Computed values

| Crystal | Symmetry | Method | Result |
|---|---|---|---|
| V4WRu | Cmmm, #65 | r²SCAN | imaginary part of the interband dielectric function at 0.5 eV 60; imaginary part of the interband dielectric function at 0.75 eV 52; imaginary part of the interband dielectric function at 1 eV 48; imaginary part of the interband dielectric function at 1.25 eV 40; imaginary part of the interband dielectric function at 1.5 eV 36; imaginary part of the interband dielectric function at 2 eV 37 |
| CaLa2Se3 | Immm, #71 | r2SCAN+rVV10 | imaginary part of the interband dielectric function at 3 eV 1.0; imaginary part of the interband dielectric function at 5 eV 7.5 |
| La2Ir4GeAs3 | P-4m2 | r²SCAN | imaginary part of the interband dielectric function at 0.5 eV 42; imaginary part of the interband dielectric function at 0.75 eV 24; imaginary part of the interband dielectric function at 1 eV 20; imaginary part of the interband dielectric function at 1.25 eV 23; imaginary part of the interband dielectric function at 1.5 eV 20; imaginary part of the interband dielectric function at 2 eV 14 |
| CuTi4S8 | F-43m, #216 | r²SCAN | imaginary part of the interband dielectric function at 3 eV 6.1; imaginary part of the interband dielectric function at 5 eV 9.6 |
| Ti5NbSb2 | P-4m2, #115 | r²SCAN | imaginary part of the interband dielectric function at 0.5 eV 74; imaginary part of the interband dielectric function at 0.75 eV 57; imaginary part of the interband dielectric function at 1 eV 41; imaginary part of the interband dielectric function at 1.25 eV 32; imaginary part of the interband dielectric function at 1.5 eV 29; imaginary part of the interband dielectric function at 2 eV 25 |
| BaCu2Au9 | I4_1/amd, #141 | r²SCAN | imaginary part of the interband dielectric function at 3 eV 7.9; imaginary part of the interband dielectric function at 5 eV 4.5 |
| CaY2Ag2 | P4/mbm, #127 | r²SCAN | imaginary part of the interband dielectric function at 0.5 eV 86; imaginary part of the interband dielectric function at 0.75 eV 48; imaginary part of the interband dielectric function at 1 eV 36; imaginary part of the interband dielectric function at 1.25 eV 24; imaginary part of the interband dielectric function at 1.5 eV 16; imaginary part of the interband dielectric function at 2 eV 8.9 |
| HfPdAu | Cmmm | r²SCAN | imaginary part of the interband dielectric function at 0.5 eV 29; imaginary part of the interband dielectric function at 0.75 eV 17; imaginary part of the interband dielectric function at 1 eV 13; imaginary part of the interband dielectric function at 1.25 eV 15; imaginary part of the interband dielectric function at 1.5 eV 9.4; imaginary part of the interband dielectric function at 2 eV 8.9 |
| Mg4Pd5Sn4 | R3m | r²SCAN | imaginary part of the interband dielectric function at 0.5 eV 111; imaginary part of the interband dielectric function at 0.75 eV 41; imaginary part of the interband dielectric function at 1 eV 20; imaginary part of the interband dielectric function at 1.25 eV 12; imaginary part of the interband dielectric function at 1.5 eV 6.6; imaginary part of the interband dielectric function at 2 eV 3.3 |
| VNi5Zn2 | I4/mmm, #139 | r²SCAN | imaginary part of the interband dielectric function at 0.5 eV 37; imaginary part of the interband dielectric function at 0.75 eV 40; imaginary part of the interband dielectric function at 1 eV 56; imaginary part of the interband dielectric function at 1.25 eV 63; imaginary part of the interband dielectric function at 1.5 eV 58; imaginary part of the interband dielectric function at 2 eV 39 |
| Sc2AgS | Cmcm, #63 | r²SCAN | imaginary part of the interband dielectric function at 0.5 eV 81; imaginary part of the interband dielectric function at 0.75 eV 38; imaginary part of the interband dielectric function at 1 eV 24; imaginary part of the interband dielectric function at 1.25 eV 19; imaginary part of the interband dielectric function at 1.5 eV 16; imaginary part of the interband dielectric function at 2 eV 8.0 |
| Pb2SbBr | R-3m | r2SCAN+rVV10 | imaginary part of the interband dielectric function at 0.5 eV 2.3; imaginary part of the interband dielectric function at 0.75 eV 4.5; imaginary part of the interband dielectric function at 1 eV 7.5; imaginary part of the interband dielectric function at 1.25 eV 8.1; imaginary part of the interband dielectric function at 1.5 eV 12; imaginary part of the interband dielectric function at 2 eV 24 |
| Ca3Mg2Pt3 | P6_3/mcm, #193 | r²SCAN | imaginary part of the interband dielectric function at 3 eV 7.9; imaginary part of the interband dielectric function at 5 eV 4.3 |
| V12Rh3Ga | Pmmm | r²SCAN | imaginary part of the interband dielectric function at 0.5 eV 115; imaginary part of the interband dielectric function at 0.75 eV 98; imaginary part of the interband dielectric function at 1 eV 72; imaginary part of the interband dielectric function at 1.25 eV 56; imaginary part of the interband dielectric function at 1.5 eV 49; imaginary part of the interband dielectric function at 2 eV 39 |
| RhCu2Zn3 | Cmmm, #65 | r²SCAN | imaginary part of the interband dielectric function at 3 eV 8.4; imaginary part of the interband dielectric function at 5 eV 7.2 |
| V12Rh3Ir | Pmmm, #47 | r²SCAN | imaginary part of the interband dielectric function at 0.5 eV 87; imaginary part of the interband dielectric function at 0.75 eV 95; imaginary part of the interband dielectric function at 1 eV 53; imaginary part of the interband dielectric function at 1.25 eV 53; imaginary part of the interband dielectric function at 1.5 eV 61; imaginary part of the interband dielectric function at 2 eV 40 |
| Pd3Pt4Zn2 | C2/m | r²SCAN | imaginary part of the interband dielectric function at 3 eV 11; imaginary part of the interband dielectric function at 5 eV 5.6 |
| Pd5Au2In | I4/mmm, #139 | r²SCAN | imaginary part of the interband dielectric function at 3 eV 10; imaginary part of the interband dielectric function at 5 eV 5.0 |
| Y5Pt3 | P6_3/mcm, #193 | r²SCAN | imaginary part of the interband dielectric function at 3 eV 6.7; imaginary part of the interband dielectric function at 5 eV 8.0 |
| BaRuRhAs2 | I-4m2, #119 | r²SCAN | imaginary part of the interband dielectric function at 0.5 eV 9.7; imaginary part of the interband dielectric function at 0.75 eV 5.8; imaginary part of the interband dielectric function at 1 eV 11; imaginary part of the interband dielectric function at 1.25 eV 17; imaginary part of the interband dielectric function at 1.5 eV 17; imaginary part of the interband dielectric function at 2 eV 15 |
| Tl2O3 | Ia-3, #206 | r²SCAN | imaginary part of the interband dielectric function at 0.5 eV 1.6; imaginary part of the interband dielectric function at 0.75 eV 1.2; imaginary part of the interband dielectric function at 1 eV 1.2; imaginary part of the interband dielectric function at 1.25 eV 2.7; imaginary part of the interband dielectric function at 1.5 eV 2.9; imaginary part of the interband dielectric function at 2 eV 3.0 |
| Pd4PtAu | P4/mmm, #123 | r²SCAN | imaginary part of the interband dielectric function at 0.5 eV 110; imaginary part of the interband dielectric function at 0.75 eV 61; imaginary part of the interband dielectric function at 1 eV 43; imaginary part of the interband dielectric function at 1.25 eV 32; imaginary part of the interband dielectric function at 1.5 eV 27; imaginary part of the interband dielectric function at 2 eV 18 |
| Zr2NbCu | P4/mmm | r²SCAN | imaginary part of the interband dielectric function at 0.5 eV 85; imaginary part of the interband dielectric function at 0.75 eV 55; imaginary part of the interband dielectric function at 1 eV 46; imaginary part of the interband dielectric function at 1.25 eV 37; imaginary part of the interband dielectric function at 1.5 eV 23; imaginary part of the interband dielectric function at 2 eV 18 |
| YRuGa5 | P4/mmm, #123 | r²SCAN | imaginary part of the interband dielectric function at 0.5 eV 54; imaginary part of the interband dielectric function at 0.75 eV 34; imaginary part of the interband dielectric function at 1 eV 21; imaginary part of the interband dielectric function at 1.25 eV 25; imaginary part of the interband dielectric function at 1.5 eV 26; imaginary part of the interband dielectric function at 2 eV 17 |